Computed values

- MoO<sub>2</sub>I<sub>2</sub> adsorbed on the Mo(321) surface: optB88-vdW//rev-vdW-DF2 (remark: the same calculation in rev-vdW-DF2 missed its lab check on binding energies) harmonic free energy of adsorption at 10 Pa (200 °C) -5.46 eV, harmonic free energy of adsorption at 10 Pa (300 °C) -5.17 eV, harmonic free energy of adsorption at 10 Pa (400 °C) -4.89 eV
- H<sub>2</sub>(ads) on Si-terminated WSi<sub>2</sub>(112), tetragonal phase: rev-vdW-DF2 (remark: this method missed its lab check on binding energies) harmonic free energy of adsorption at 10 Pa (200 °C) 0.61 eV, harmonic free energy of adsorption at 10 Pa (300 °C) 0.74 eV, harmonic free energy of adsorption at 10 Pa (400 °C) 0.87 eV
- Rh(CH<sub>2</sub>CHCH<sub>2</sub>)(CO)<sub>2</sub> adsorbate on the Al/Rh-terminated RhAl(110) facet: rev-vdW-DF2 (remark: this method missed its lab check on binding energies) harmonic free energy of adsorption at 10 Pa (200 °C) -1.49 eV, harmonic free energy of adsorption at 10 Pa (300 °C) -1.19 eV, harmonic free energy of adsorption at 10 Pa (400 °C) -0.90 eV
- NO bound to the (001) face of β-Mo<sub>2</sub>N terminated by both molybdenum and nitrogen: optB88-vdW//rev-vdW-DF2 (remark: the same calculation in rev-vdW-DF2 missed its lab check on binding energies) harmonic free energy of adsorption at 10 Pa (200 °C) -2.47 eV, harmonic free energy of adsorption at 10 Pa (300 °C) -2.20 eV, harmonic free energy of adsorption at 10 Pa (400 °C) -1.94 eV
- Al(CH3CH(CH2)CH3)2(Me-amd) adsorbed on Al-terminated θ-CuAl2(001), Me-amd: N,N'-dimethylacetamidinate: optB88-vdW//rev-vdW-DF2 (remark: the same calculation in rev-vdW-DF2 missed its lab check on binding energies) harmonic free energy of adsorption at 10 Pa (200 °C) -0.35 eV, harmonic free energy of adsorption at 10 Pa (300 °C) 0.02 eV, harmonic free energy of adsorption at 10 Pa (400 °C) 0.39 eV
- cyclic surface species [CH(SiH<sub>3</sub>)CHCHCHCH] on the Si termination of TaSi<sub>2</sub>(10-12): optB88-vdW//rev-vdW-DF2 (remark: the same calculation in rev-vdW-DF2 missed its lab check on binding energies; an adsorbed state has a lower form, perhaps behind a barrier; some starts fell apart, so it may be short-lived) harmonic free energy of adsorption at 10 Pa (200 °C) 0.32 eV, harmonic free energy of adsorption at 10 Pa (300 °C) 0.61 eV, harmonic free energy of adsorption at 10 Pa (400 °C) 0.90 eV
- cyclo[C(CHCH<sub>3</sub>)CHCHCHCH]* on Ru(0001): rev-vdW-DF2 (remark: this method missed its lab check on binding energies) harmonic free energy of adsorption at 10 Pa (200 °C) -2.33 eV, harmonic free energy of adsorption at 10 Pa (300 °C) -2.03 eV, harmonic free energy of adsorption at 10 Pa (400 °C) -1.73 eV
- AlI<sub>3</sub> surface species on an Al<sub>3</sub>Ta(110) slab with aluminum termination: r2SCAN+rVV10//rev-vdW-DF2 (remark: the same calculation in rev-vdW-DF2 missed its lab check on binding energies) harmonic free energy of adsorption at 10 Pa (200 °C) -1.40 eV, harmonic free energy of adsorption at 10 Pa (300 °C) -1.13 eV, harmonic free energy of adsorption at 10 Pa (400 °C) -0.87 eV
- CH<sub>3</sub>CH(CH<sub>3</sub>)OH* on TiSi<sub>2</sub>(131) (C54 phase, Si/Ti termination, cell with a < b < c): r2SCAN+rVV10//rev-vdW-DF2 (remark: the same calculation in rev-vdW-DF2 missed its lab check on binding energies) harmonic free energy of adsorption at 10 Pa (200 °C) -0.36 eV, harmonic free energy of adsorption at 10 Pa (300 °C) -0.12 eV, harmonic free energy of adsorption at 10 Pa (400 °C) 0.12 eV
- CH<sub>2</sub>CHCHCCH<sub>2</sub>(ads) on the mixed Ni–Si termination of NiSi(010) (unit cell edges b < a < c): r2SCAN+rVV10//rev-vdW-DF2 (remark: the same calculation in rev-vdW-DF2 missed its lab check on binding energies) harmonic free energy of adsorption at 10 Pa (200 °C) -2.36 eV, harmonic free energy of adsorption at 10 Pa (300 °C) -2.04 eV, harmonic free energy of adsorption at 10 Pa (400 °C) -1.72 eV
- CH3CH2CH3 adsorbed on Hf/N-terminated HfN(100): rev-vdW-DF2 (remark: this method missed its lab check on binding energies; the program warned about an electronic state) harmonic free energy of adsorption at 10 Pa (200 °C) 0.73 eV, harmonic free energy of adsorption at 10 Pa (300 °C) 0.95 eV, harmonic free energy of adsorption at 10 Pa (400 °C) 1.17 eV
- CH<sub>3</sub>CH<sub>2</sub>CH<sub>3</sub> adsorbed on the W(110) surface: rev-vdW-DF2 (remark: this method missed its lab check on binding energies) harmonic free energy of adsorption at 10 Pa (200 °C) 0.69 eV, harmonic free energy of adsorption at 10 Pa (300 °C) 0.91 eV, harmonic free energy of adsorption at 10 Pa (400 °C) 1.13 eV
- cyclo[CH<sub>2</sub>CH<sub>2</sub>CH<sub>2</sub>CHCH]* on Ir(111): rev-vdW-DF2 (remark: this method missed its lab check on binding energies) harmonic free energy of adsorption at 10 Pa (200 °C) -0.19 eV, harmonic free energy of adsorption at 10 Pa (300 °C) 0.10 eV, harmonic free energy of adsorption at 10 Pa (400 °C) 0.38 eV
- CH<sub>3</sub>C(CH<sub>3</sub>)NH surface species on a Mo<sub>3</sub>Si(110) slab with silicon termination: rev-vdW-DF2 (remark: this method missed its lab check on binding energies) harmonic free energy of adsorption at 10 Pa (200 °C) 0.05 eV, harmonic free energy of adsorption at 10 Pa (300 °C) 0.34 eV, harmonic free energy of adsorption at 10 Pa (400 °C) 0.63 eV
- SiCl(CH<sub>3</sub>)<sub>3</sub> adsorbed on the Co(0001) surface: rev-vdW-DF2 (remark: this method missed its lab check on binding energies) harmonic free energy of adsorption at 10 Pa (200 °C) 0.63 eV, harmonic free energy of adsorption at 10 Pa (300 °C) 0.87 eV, harmonic free energy of adsorption at 10 Pa (400 °C) 1.10 eV
- H<sub>2</sub>/TiSi(210) (Si termination, lattice parameters b < c < a): RPBE//rev-vdW-DF2 (remark: the same calculation in rev-vdW-DF2 missed its lab check on binding energies) harmonic free energy of adsorption at 10 Pa (200 °C) 0.83 eV, harmonic free energy of adsorption at 10 Pa (300 °C) 1.03 eV, harmonic free energy of adsorption at 10 Pa (400 °C) 1.22 eV